DFT results

AuAlF4 (Cmmm); PBE+D3(BJ); formation energy from the elements: -2.30 eV atom⁻¹
SnSiO4 (C2); RPBE (remark: doubtful: it includes the strain energy of another functional's geometry); formation energy from the elements: -1.84 eV atom⁻¹
B1-MoN (Fm-3m); PBEsol; formation energy from the elements: -0.24 eV atom⁻¹ [expt.: MoN (phase not stated): formation enthalpy = -0.363 eV/atom]
Ni2GeSi (P2_1); vdW-DF-cx (remark: doubtful: it includes the strain energy of another functional's geometry); formation energy from the elements: -0.29 eV atom⁻¹
GdAuAs2 (Cmce); PBE+U; formation energy from the elements: -0.73 eV atom⁻¹
Ba4As3 (I-43d); MACE-MPA-0 (machine-learned potential); formation energy from the elements: -1.06 eV atom⁻¹
BeGeCTe (I2_12_12_1); PBEsol; formation energy from the elements: 0.43 eV atom⁻¹
LuNi2B2C (I4/mmm); PET-OMat-S (machine-learned potential); formation energy from the elements: -0.54 eV atom⁻¹
W2MoO9 (P4/mmm); r²SCAN; formation energy from the elements: -2.19 eV atom⁻¹
Bi2RuTiO6 (R3); r²SCAN (remark: doubtful: it includes the strain energy of another functional's geometry); formation energy from the elements: -1.74 eV atom⁻¹
LaNiCd (Pnma); PBE; formation energy from the elements: -0.34 eV atom⁻¹
Sn2GaNbO6 (P4/mmm); PBE; formation energy from the elements: -1.77 eV atom⁻¹
L12 Ni3Fe (Pm-3m); MS2 (remark: doubtful: it includes the strain energy of another functional's geometry); formation energy from the elements: -0.08 eV atom⁻¹
Ti3Nb2Ru5 (P2/m); AM05 (remark: doubtful: it includes the strain energy of another functional's geometry); formation energy from the elements: -0.53 eV atom⁻¹
In2GaAlN4 (P3m1); r²SCAN; formation energy from the elements: -0.51 eV atom⁻¹
Mg2Co3Ni3C2 (P-4m2); PBEsol; formation energy from the elements: -0.15 eV atom⁻¹
SnGeSi6 (P-42m); PET-OMat-S (machine-learned potential); formation energy from the elements: 0.08 eV atom⁻¹
KCuF3 (Pm-3m); PBEsol; formation energy from the elements: -2.07 eV atom⁻¹
MgHgTe2 (Fd-3m); PET-MAD-S 1.6 (machine-learned potential); formation energy from the elements: -0.48 eV atom⁻¹
ZrMoGeSi3 (Amm2); PET-MAD-S 1.6 (machine-learned potential); formation energy from the elements: -0.26 eV atom⁻¹
TaSiC2 (P6_3mc); PW91 (remark: doubtful: it includes the strain energy of another functional's geometry); formation energy from the elements: 0.04 eV atom⁻¹
Y3Ga4N7 (C2/m); PBE (remark: doubtful: it includes the strain energy of another functional's geometry); formation energy from the elements: -0.71 eV atom⁻¹
Ta2NbN3 (P-6m2); MACE-MPA-0 (machine-learned potential); formation energy from the elements: -1.10 eV atom⁻¹
Ni2Ge (P6_3/mmc); PBE; formation energy from the elements: -0.27 eV atom⁻¹ [expt.: Ni2Ge (Pnma): formation enthalpy = -26.3 kcal/mol (298 K)]